Within DFT-LDA, NaLiBaSnO₄ (space group I4̄, tetragonal) (remark: doubtful: it includes the strain energy of another functional's geometry) is found to have an energy of mixing from Li2BaSnO4 and Na2BaSnO4 in the I-42m structure of -13.70 meV/atom.